Simulation summary

Ca3MgSn2 in Ibam, #72 was studied in r²SCAN, where its average atomic basin volume of calcium from Bader analysis equals 17.0 Å^3, its average atomic basin volume of magnesium from Bader analysis equals 9.4 Å^3 and its average atomic basin volume of tin from Bader analysis equals 61.3 Å^3.